{"compound": "LiHSbNbO6", "space_group": "R3", "method": "GGA-PBE", "ΔEf [eV/atom]": -1.7}
{"compound": "Mn₅Si₆Zr₅", "space_group": "P31m", "method": "GGA-PBE", "ΔEf [eV/atom]": -0.5}